Relaxed structures from a DFT study of B on Si's site next to Ga on Si's site in SiC (P63mc)

They can include metastable forms and reference structures, such as a clean host or a free molecule. Learned potentials proposed many of the starting structures, and made any amorphous part.

A periodic cell (BC200GaSi198, charge -2), relaxed in r2SCAN:
400
Lattice="15.3893 0 0 -7.6947 13.3275 0 0 0 20.1545" pbc="T T T"
Si 0 0.001 0.003
Si 3.077 0.002 0.004
Si 6.155 0.001 0.002
Si 9.234 0 0.002
Si 12.312 0.003 0.008
Si -1.539 2.667 0.008
Si 1.539 2.667 0.004
Si 4.615 2.666 0.004
Si 7.694 2.666 0.002
Si 10.775 2.666 0.008
Si -3.077 5.33 0.007
Si 0 5.33 0.007
Si 3.077 5.331 0.004
Si 6.155 5.331 0.003
Si 9.234 5.331 0.004
Si -4.617 7.997 0.001
Si -1.537 7.996 0.004
Si 1.538 7.995 0.005
Si 4.616 7.997 0.003
Si 7.694 7.997 0.002
Si -6.156 10.663 0.002
Si -3.078 10.662 0.002
Si 0 10.662 0.003
Si 3.078 10.663 0.004
Si 6.156 10.663 0.003
C 0.001 0 1.886
C 3.077 0.003 1.891
C 6.155 0 1.889
C 12.312 0.004 1.894
C -1.536 2.667 1.891
C 1.54 2.668 1.886
C 4.614 2.666 1.891
C 7.692 2.666 1.887
C 10.775 2.665 1.894
C -3.077 5.332 1.89
C 0 5.33 1.89
C 3.077 5.331 1.89
C 6.155 5.331 1.89
C 9.234 5.331 1.89
C -4.618 7.998 1.885
C -1.535 7.997 1.888
C 1.537 7.995 1.893
C 4.616 7.997 1.89
C 7.694 7.997 1.89
C -6.156 10.663 1.888
C -3.078 10.663 1.889
C 0 10.662 1.89
C 3.078 10.663 1.891
C 6.156 10.663 1.89
C 1.539 13.326 1.887
Si 0.004 1.779 2.528
Si 3.072 1.781 2.533
Si 6.154 1.778 2.524
Si 9.232 1.776 2.522
Si 12.319 1.784 2.543
Si -1.537 4.441 2.539
Si 1.536 4.441 2.532
Si 4.615 4.443 2.525
Si 7.695 4.442 2.524
Si 10.775 4.442 2.532
Si -3.077 7.111 2.521
Si -0.001 7.1 2.535
Si 3.077 7.107 2.526
Si 6.155 7.108 2.523
Si 9.235 7.108 2.524
Si -4.617 9.774 2.522
Si -1.538 9.772 2.524
Si 1.539 9.772 2.526
Si 4.617 9.775 2.524
Si 7.695 9.775 2.523
Si -6.157 12.441 2.524
Si -3.079 12.44 2.524
Si 0 12.439 2.523
Si 3.08 12.442 2.527
Si 6.157 12.443 2.527
C 0.012 1.773 4.402
C 3.07 1.783 4.426
C 6.151 1.778 4.416
C 9.225 1.773 4.403
C 12.325 1.787 4.435
C -1.538 4.443 4.42
C 1.538 4.441 4.418
C 4.616 4.443 4.416
C 7.694 4.443 4.416
C 10.773 4.443 4.418
C -3.078 7.12 4.4
C 0 7.096 4.428
C 3.078 7.108 4.417
C 6.156 7.109 4.416
C 9.234 7.109 4.416
C -4.618 9.776 4.413
C -1.538 9.773 4.416
C 1.539 9.772 4.419
C 4.617 9.774 4.417
C 7.695 9.774 4.416
C -6.154 12.438 4.414
C -3.08 12.44 4.416
C -0.002 12.438 4.415
C 3.08 12.442 4.419
C 6.157 12.441 4.417
Si 0.004 0.008 5.045
Si 3.074 0.007 5.044
Si 6.154 0.001 5.04
Si 9.232 0.002 5.042
Si 4.609 2.665 5.046
Si 7.693 2.663 5.042
Si 3.071 5.327 5.045
Si 6.155 5.329 5.042
Si 9.24 5.328 5.045
Si -4.613 7.998 5.041
Si -1.537 7.991 5.046
Si 1.534 7.989 5.047
Si 4.615 7.996 5.041
Si 7.696 7.997 5.041
Si -6.155 10.665 5.041
Si -3.078 10.662 5.04
Si -0.001 10.661 5.042
Si 3.078 10.665 5.043
Si 6.156 10.667 5.042
Si 12.317 0.015 5.052
Si -1.502 2.674 5.1
Si 1.52 2.675 5.084
Si 10.768 2.661 5.056
Si -3.073 5.342 5.053
Si -0.004 5.305 5.09
C 3.07 0.011 6.929
C 6.151 0 6.928
C 12.325 0.02 6.933
C 10.694 2.62 6.898
C -1.339 2.679 6.941
C 4.599 2.669 6.931
C 7.674 2.667 6.929
C 3.078 5.331 6.928
C 6.153 5.332 6.929
C 9.234 5.331 6.93
C -3.08 5.432 6.892
C -4.626 8.012 6.928
C -1.525 7.995 6.93
C 1.535 7.981 6.932
C 4.616 7.996 6.928
C 7.693 7.998 6.929
C -6.157 10.663 6.928
C -3.079 10.663 6.928
C 0 10.659 6.93
C 3.08 10.663 6.93
C 6.156 10.664 6.929
C -7.683 13.312 6.927
C 1.531 13.313 6.929
C 1.467 2.716 6.965
C 0 5.222 6.967
Si 10.767 0.9 7.548
Si 13.893 0.943 7.547
B 0.012 3.53 7.537
Si 9.237 3.541 7.549
Si -1.525 6.182 7.545
Si 10.789 6.224 7.548
Si 1.518 0.93 7.552
Si 4.608 0.893 7.555
Si 7.693 0.889 7.554
Ga 12.365 3.546 7.555
Si 3.033 3.551 7.554
Si 6.141 3.552 7.556
Si 1.507 6.174 7.553
Si 4.609 6.216 7.556
Si 7.699 6.216 7.556
Si -3.072 8.877 7.554
Si 0 8.878 7.555
Si 3.072 8.878 7.557
Si 6.154 8.887 7.557
Si 9.235 8.89 7.556
Si -1.54 11.55 7.555
Si 1.536 11.548 7.556
Si -4.621 11.559 7.555
Si 4.622 11.569 7.556
Si 7.698 11.557 7.556
C -0.001 3.549 9.342
C 1.537 0.888 9.451
C 4.615 0.889 9.453
C 7.693 0.888 9.453
C 10.771 0.891 9.453
C 13.854 0.89 9.452
C 3.076 3.556 9.453
C 6.153 3.554 9.454
C 9.234 3.552 9.454
C -1.543 6.216 9.451
C 1.539 6.217 9.452
C 4.616 6.22 9.454
C 7.694 6.219 9.454
C 10.774 6.22 9.453
C -3.077 8.884 9.453
C -0.001 8.884 9.453
C 3.077 8.884 9.454
C 6.155 8.886 9.454
C 9.233 8.886 9.454
C -4.617 11.551 9.453
C -1.539 11.55 9.453
C 1.538 11.55 9.454
C 4.617 11.553 9.454
C 7.695 11.551 9.454
C 12.311 3.555 9.563
Si -1.521 2.687 10.045
Si 1.505 2.683 10.032
Si -0.006 5.293 10.026
Si -0.004 0.009 10.068
Si 3.07 0.006 10.068
Si 6.154 0.002 10.072
Si 9.239 0.005 10.071
Si 12.318 0.012 10.064
Si 4.608 2.669 10.069
Si 7.698 2.668 10.071
Si 10.787 2.674 10.083
Si 3.071 5.328 10.068
Si 6.155 5.331 10.072
Si 9.24 5.328 10.067
Si 12.315 5.317 10.082
Si -1.539 7.982 10.067
Si 1.536 7.987 10.068
Si 4.615 7.995 10.072
Si 7.695 7.996 10.072
Si 10.774 7.99 10.071
Si -6.157 10.663 10.073
Si -3.079 10.66 10.071
Si 0 10.659 10.072
Si 3.079 10.663 10.071
Si 6.156 10.666 10.072
C 1.534 2.667 11.95
C -0.001 5.323 11.947
C 0.001 -0.001 11.966
C 3.077 0 11.963
C 6.155 0 11.965
C 9.232 0 11.967
C 12.312 0.002 11.963
C -1.525 2.663 11.967
C 4.615 2.666 11.964
C 7.693 2.665 11.967
C 10.763 2.66 11.983
C -3.079 5.342 11.983
C 3.077 5.331 11.964
C 6.155 5.331 11.966
C 9.234 5.331 11.966
C -4.617 7.998 11.967
C -1.54 7.996 11.964
C 1.538 7.995 11.963
C 4.616 7.997 11.965
C 7.694 7.997 11.966
C -6.156 10.662 11.966
C -3.078 10.662 11.965
C -0.001 10.662 11.965
C 3.078 10.662 11.965
C 6.155 10.663 11.966
Si 0.001 1.781 12.59
Si 3.069 1.782 12.582
Si 6.153 1.778 12.591
Si 9.233 1.777 12.599
Si 12.318 1.784 12.586
Si -1.537 4.439 12.586
Si 1.532 4.439 12.582
Si 4.614 4.442 12.591
Si 7.696 4.442 12.592
Si 10.776 4.442 12.595
Si -3.077 7.108 12.599
Si -0.002 7.097 12.581
Si 3.076 7.106 12.59
Si 6.155 7.108 12.592
Si 9.235 7.106 12.592
Si -4.617 9.773 12.592
Si -1.539 9.77 12.591
Si 1.538 9.771 12.591
Si 4.616 9.774 12.592
Si 7.694 9.774 12.592
Si -6.158 12.441 12.591
Si -3.08 12.44 12.591
Si 0 12.439 12.592
Si 3.08 12.443 12.591
Si 6.156 12.443 12.59
C 0.003 1.776 14.494
C 3.076 1.778 14.487
C 6.154 1.777 14.492
C 9.23 1.775 14.498
C 12.313 1.778 14.492
C -1.538 4.443 14.492
C 1.538 4.442 14.487
C 4.616 4.443 14.491
C 7.694 4.442 14.492
C 10.772 4.443 14.497
C -3.078 7.112 14.498
C 0 7.106 14.486
C 3.078 7.108 14.49
C 6.155 7.108 14.492
C 9.234 7.108 14.493
C -4.617 9.774 14.492
C -1.539 9.774 14.491
C 1.539 9.773 14.491
C 4.617 9.774 14.491
C 7.694 9.774 14.492
C -6.156 12.439 14.491
C -3.078 12.439 14.491
C -0.001 12.439 14.492
C 3.078 12.44 14.492
C 6.156 12.439 14.492
Si 0 0.002 15.113
Si 3.077 0.002 15.111
Si 6.155 0 15.113
Si 9.233 0 15.115
Si 12.312 0.002 15.112
Si -1.537 2.666 15.111
Si 1.538 2.666 15.111
Si 4.615 2.665 15.111
Si 7.694 2.665 15.115
Si 10.773 2.665 15.113
Si -3.076 5.331 15.113
Si -0.001 5.33 15.111
Si 3.075 5.33 15.11
Si 6.155 5.33 15.113
Si 9.234 5.33 15.115
Si -4.616 7.997 15.115
Si -1.538 7.996 15.113
Si 1.537 7.995 15.11
Si 4.616 7.996 15.113
Si 7.695 7.997 15.113
Si -6.156 10.663 15.113
Si -3.078 10.662 15.113
Si 0 10.662 15.112
Si 3.077 10.663 15.113
Si 6.155 10.664 15.113
C 0 0 17.005
C 3.078 0.001 17.003
C 6.155 0 17.004
C 9.234 -0.001 17.006
C 12.311 0 17.005
C -1.539 2.666 17.005
C 1.539 2.666 17.004
C 4.616 2.666 17.003
C 7.694 2.666 17.006
C 10.773 2.665 17.006
C -3.078 5.331 17.005
C 0 5.331 17.004
C 3.077 5.331 17.003
C 6.155 5.331 17.004
C 9.233 5.331 17.006
C -4.617 7.997 17.006
C -1.538 7.997 17.005
C 1.539 7.996 17.003
C 4.616 7.997 17.004
C 7.694 7.997 17.004
C -6.156 10.662 17.004
C -3.078 10.662 17.004
C 0 10.662 17.004
C 3.078 10.662 17.004
C 6.155 10.662 17.005
Si 1.539 0.89 17.635
Si 4.616 0.889 17.635
Si 7.695 0.889 17.636
Si 10.773 0.889 17.637
Si 13.85 0.89 17.637
Si 0 3.554 17.636
Si 3.077 3.555 17.635
Si 6.154 3.554 17.636
Si 9.234 3.554 17.637
Si 12.312 3.554 17.637
Si -1.538 6.219 17.636
Si 1.538 6.219 17.636
Si 4.616 6.219 17.635
Si 7.694 6.219 17.636
Si 10.773 6.219 17.637
Si -3.077 8.885 17.636
Si 0.001 8.885 17.636
Si 3.077 8.885 17.636
Si 6.155 8.886 17.636
Si 9.233 8.886 17.636
Si -4.617 11.552 17.635
Si -1.539 11.551 17.635
Si 1.539 11.55 17.636
Si 4.617 11.552 17.637
Si 7.694 11.551 17.636
C 1.539 0.889 19.53
C 4.617 0.889 19.531
C 7.695 0.889 19.531
C 10.773 0.889 19.533
C 13.85 0.889 19.532
C 0 3.555 19.531
C 3.078 3.555 19.53
C 6.154 3.555 19.531
C 9.234 3.554 19.533
C 12.312 3.554 19.532
C -1.538 6.22 19.531
C 1.539 6.22 19.532
C 4.616 6.22 19.531
C 7.694 6.22 19.532
C 10.773 6.22 19.531
C -3.077 8.885 19.531
C 0.001 8.885 19.531
C 3.077 8.885 19.532
C 6.155 8.886 19.531
C 9.233 8.886 19.53
C 1.539 11.55 19.531
C -4.617 11.552 19.531
C -1.539 11.551 19.531
C 4.616 11.552 19.533
C 7.694 11.551 19.53
